First-principles data

In2O3 (space group R-3c), at 15 GPa
functional: HSE06@PBE
calculated smallest direct gap: 3.200 eV
lab value: In2O3 (Ia-3) at ambient pressure: band gap = 2.6 eV